Within PBEsol, CuPt$_{8}$ [I4/mmm] is found to have a ΔH$_{f}$ of -0.04 eV atom⁻¹.

Within r2SCAN+D3(BJ), sulfur dioxide (SO$_{2}$) [Aea2] is found to have a CBM effective mass of 2.41 m0.

ordered PbS$_{0.5}$Te$_{0.5}$ [R-3m] (R-3m site ordering, fraction of unlike pairs = 38%) was studied in HSE06, where its ΔH$_{f}$ equals -0.49 eV atom⁻¹.

Within MACE-MPA-0 (machine-learned potential), AlLiPdSc [I-4m2] is found to have an atomic volume of 16.1 Å3/atom.